First-principles data

Compound & Space group & Theory & Result \\
\hline
Na2Ce2USe6 & C2/m & r2SCAN+rVV10 & me* (DOS) 7.0 mₑ; NC (300 K) 4.6e+20 cm⁻³; separation between the lowest conduction band and the next one of the same spin 0.11 eV; spin splitting between the conduction band edges 0.75 eV; hole DOS effective mass 27 mₑ; NV (300 K) 3.6e+21 cm⁻³ \\
TlNi(CO3)2 & R-3 & r2SCAN+U & me* (DOS) 4.5 mₑ; NC (300 K) 2.4e+20 cm⁻³; separation between the lowest conduction band and the next one of the same spin 2.67 eV; hole effective mass mp* 6.3 mₑ; hole DOS effective mass 6.6 mₑ; NV (300 K) 4.2e+20 cm⁻³ \\
C11H11F3N2O4S & P-1 & r2SCAN+rVV10 & me* (DOS) 12 mₑ; NC (300 K) 1e+21 cm⁻³; spacing of the two lowest CBs 0.06 eV; hole effective mass mp* 3.1 mₑ; hole DOS effective mass 6.0 mₑ; NV (300 K) 3.7e+20 cm⁻³ \\
Na3AgO2 & Ibam & DFT (r2SCAN) & me* (DOS) 0.69 mₑ; NC (300 K) 1.4e+19 cm⁻³; spacing of the two lowest CBs 1.84 eV; hole effective mass mp* 0.92 mₑ; hole DOS effective mass 1.2 mₑ; NV (300 K) 3.2e+19 cm⁻³ \\
Ba2Ge2Te5 & Pna21 & r2SCAN+rVV10 & me* (DOS) 0.88 mₑ; NC (300 K) 2.1e+19 cm⁻³; spacing of the two lowest CBs 0.00 eV; hole effective mass mp* 1.3 mₑ; hole DOS effective mass 1.8 mₑ; NV (300 K) 6.3e+19 cm⁻³ \\
Ra2ScAmO6 & Fm-3m & DFT (r2SCAN) & me* (DOS) 15 mₑ; NC (300 K) 1.5e+21 cm⁻³; separation between the lowest conduction band and the next one of the same spin 0.01 eV; hole effective mass mp* 4.0 mₑ; hole DOS effective mass 6.1 mₑ; NV (300 K) 3.8e+20 cm⁻³ \\
BiCd2InO6 & R3 & DFT (r2SCAN) & me* (DOS) 0.17 mₑ; NC (300 K) 1.8e+18 cm⁻³; spacing of the two lowest CBs 4.15 eV; hole effective mass mp* 4.2 mₑ; hole DOS effective mass 12 mₑ; NV (300 K) 1.1e+21 cm⁻³ \\
ZnMnIrO6 & P-31c & r2SCAN+U & me* (DOS) 4.2 mₑ; NC (300 K) 2.2e+20 cm⁻³; separation between the lowest conduction band and the next one of the same spin 0.00 eV; hole effective mass mp* 3.7 mₑ; hole DOS effective mass 5.6 mₑ; NV (300 K) 3.3e+20 cm⁻³ \\
AgCu2PuCl8 & P-1 & r2SCAN+rVV10 & me* (DOS) 6.5 mₑ; NC (300 K) 4.2e+20 cm⁻³; separation between the lowest conduction band and the next one of the same spin 0.04 eV; spin splitting between the conduction band edges 1.32 eV; hole effective mass mp* 6.9 mₑ; hole DOS effective mass 6.4 mₑ \\
Cs2KGaP2 & Ibam & r2SCAN+rVV10 & me* (DOS) 0.24 mₑ; NC (300 K) 2.9e+18 cm⁻³; spacing of the two lowest CBs 0.14 eV; hole effective mass mp* 1.3 mₑ; hole DOS effective mass 2.8 mₑ; NV (300 K) 1.2e+20 cm⁻³ \\
BaGaBi & P3m1 & r2SCAN+rVV10 & me* (DOS) 0.30 mₑ; NC (300 K) 4.2e+18 cm⁻³; spacing of the two lowest CBs 1.79 eV; hole effective mass mp* 0.29 mₑ; hole DOS effective mass 1.7 mₑ; NV (300 K) 5.7e+19 cm⁻³ \\
Tl2CaMgBr6 & R-3 & r2SCAN+rVV10 & me* (DOS) 0.74 mₑ; NC (300 K) 1.6e+19 cm⁻³; spacing of the two lowest CBs 0.14 eV; hole effective mass mp* 2.7 mₑ; hole DOS effective mass 7.4 mₑ; NV (300 K) 5e+20 cm⁻³ \\
PbBrCl & Pnma & r2SCAN+rVV10 & me* (DOS) 2.1 mₑ; NC (300 K) 7.9e+19 cm⁻³; spacing of the two lowest CBs 0.00 eV; hole effective mass mp* 1.7 mₑ; hole DOS effective mass 3.5 mₑ; NV (300 K) 1.7e+20 cm⁻³ \\
Ba2Pb(OH)6 & R-3 & r2SCAN+rVV10 & me* (DOS) 2.3 mₑ; NC (300 K) 8.6e+19 cm⁻³; spacing of the two lowest CBs 1.12 eV; hole effective mass mp* 3.4 mₑ; hole DOS effective mass 5.0 mₑ; NV (300 K) 2.8e+20 cm⁻³ \\
Fr2NaGaCl6 & Fm-3m & r2SCAN+rVV10 & me* (DOS) 0.48 mₑ; NC (300 K) 8.2e+18 cm⁻³; spacing of the two lowest CBs 3.21 eV; hole effective mass mp* 2.7 mₑ; hole DOS effective mass 9.7 mₑ; NV (300 K) 7.6e+20 cm⁻³ \\
Rb2PtBr3Cl & Amm2 & r2SCAN+rVV10 & me* (DOS) 1.2 mₑ; NC (300 K) 3.2e+19 cm⁻³; spacing of the two lowest CBs 3.30 eV; hole effective mass mp* 7.0 mₑ; hole DOS effective mass 8.9 mₑ; NV (300 K) 6.6e+20 cm⁻³ \\
CaPdIrO6 & P-31c & DFT (r2SCAN) & me* (DOS) 25 mₑ; NC (300 K) 3.1e+21 cm⁻³; separation between the lowest conduction band and the next one of the same spin 0.03 eV; hole effective mass mp* 4.5 mₑ; hole DOS effective mass 10 mₑ; NV (300 K) 8.3e+20 cm⁻³ \\
AcGaNpO6 & P312 & DFT (r2SCAN) & me* (DOS) 9.8 mₑ; NC (300 K) 7.7e+20 cm⁻³; separation between the lowest conduction band and the next one of the same spin 0.07 eV; spin splitting between the conduction band edges 0.16 eV; hole effective mass mp* 44 mₑ; hole DOS effective mass 21 mₑ \\
AgIn5Te8 & C2 & r2SCAN+rVV10 & me* (DOS) 0.14 mₑ; NC (300 K) 1.3e+18 cm⁻³; spacing of the two lowest CBs 0.66 eV; hole effective mass mp* 0.57 mₑ; hole DOS effective mass 0.72 mₑ; NV (300 K) 1.5e+19 cm⁻³ \\
GaGeTe & R-3m & r2SCAN+rVV10 & me* (DOS) 0.86 mₑ; NC (300 K) 2e+19 cm⁻³; spacing of the two lowest CBs 0.59 eV; hole effective mass mp* 0.23 mₑ; hole DOS effective mass 0.36 mₑ; NV (300 K) 5.4e+18 cm⁻³ \\
Ag2MnGeS4 & I-42m & DFT (r2SCAN) & me* (DOS) 0.32 mₑ; NC (300 K) 4.5e+18 cm⁻³; separation between the lowest conduction band and the next one of the same spin 1.04 eV; hole effective mass mp* 2.1 mₑ; hole DOS effective mass 3.9 mₑ; NV (300 K) 1.9e+20 cm⁻³ \\
Sr2TcO4 & I4/mmm & DFT (r2SCAN) & me* (DOS) 1.3 mₑ; NC (300 K) 3.7e+19 cm⁻³; separation between the lowest conduction band and the next one of the same spin 0.07 eV; hole effective mass mp* 1.6 mₑ; hole DOS effective mass 3.7 mₑ; NV (300 K) 1.8e+20 cm⁻³ \\
CaP4O11 & Cmce & DFT (r2SCAN) & me* (DOS) 0.59 mₑ; NC (300 K) 1.1e+19 cm⁻³; spacing of the two lowest CBs 0.68 eV; hole DOS effective mass 26 mₑ; NV (300 K) 3.4e+21 cm⁻³; energy separation ΔE to the next valence band 0.00 eV \\
Tl3Ce2BiSe6 & C2/m & r2SCAN+rVV10 & me* (DOS) 0.34 mₑ; NC (300 K) 5e+18 cm⁻³; separation between the lowest conduction band and the next one of the same spin 0.43 eV; hole DOS effective mass 33 mₑ; NV (300 K) 4.8e+21 cm⁻³; E(VB) − E(VB−1) in the spin channel of the valence-band maximum 0.65 eV \\
Mg3Sn2O7 & Cmc21 & DFT (r2SCAN) & me* (DOS) 0.33 mₑ; NC (300 K) 4.7e+18 cm⁻³; spacing of the two lowest CBs 2.03 eV; hole effective mass mp* 7.0 mₑ; hole DOS effective mass 13 mₑ; NV (300 K) 1.1e+21 cm⁻³ \\
Cs2CeYSe4 & P-3m1 & r2SCAN+rVV10 & me* (DOS) 0.99 mₑ; NC (300 K) 2.5e+19 cm⁻³; separation between the lowest conduction band and the next one of the same spin 0.12 eV; spin splitting between the conduction band edges 0.08 eV; hole effective mass mp* 38 mₑ; hole DOS effective mass 13 mₑ \\
BaSbTe3 & P212121 & r2SCAN+rVV10 & me* (DOS) 0.65 mₑ; NC (300 K) 1.3e+19 cm⁻³; spacing of the two lowest CBs 0.00 eV; hole effective mass mp* 0.62 mₑ; hole DOS effective mass 1.1 mₑ; NV (300 K) 2.8e+19 cm⁻³ \\
LiMgIrH6 & P-43m & DFT (r2SCAN) & me* (DOS) 1.2 mₑ; NC (300 K) 3.4e+19 cm⁻³; spacing of the two lowest CBs 0.00 eV; hole effective mass mp* 1.6 mₑ; hole DOS effective mass 7.4 mₑ; NV (300 K) 5e+20 cm⁻³ \\
Fr2VCl5 & P4/mmm & r2SCAN+U+rVV10 & me* (DOS) 9.5 mₑ; NC (300 K) 7.4e+20 cm⁻³; separation between the lowest conduction band and the next one of the same spin 1.07 eV; hole effective mass mp* 11 mₑ; hole DOS effective mass 9.7 mₑ; NV (300 K) 7.5e+20 cm⁻³ \\
CaLa2SnO6 & R-3 & DFT (r2SCAN) & me* (DOS) 0.82 mₑ; NC (300 K) 1.9e+19 cm⁻³; spacing of the two lowest CBs 0.04 eV; hole effective mass mp* 1.5 mₑ; hole DOS effective mass 3.1 mₑ; NV (300 K) 1.4e+20 cm⁻³ \\
ZnTcF6 & R-3 & DFT (r2SCAN) & me* (DOS) 6.6 mₑ; NC (300 K) 4.2e+20 cm⁻³; separation between the lowest conduction band and the next one of the same spin 0.06 eV; spin splitting between the conduction band edges 0.91 eV; hole effective mass mp* 5.8 mₑ; hole DOS effective mass 6.7 mₑ \\
KSbCl4 & C2/c & r2SCAN+rVV10 & me* (DOS) 3.0 mₑ; NC (300 K) 1.3e+20 cm⁻³; spacing of the two lowest CBs 0.83 eV; hole effective mass mp* 1.4 mₑ; hole DOS effective mass 3.4 mₑ; NV (300 K) 1.6e+20 cm⁻³ \\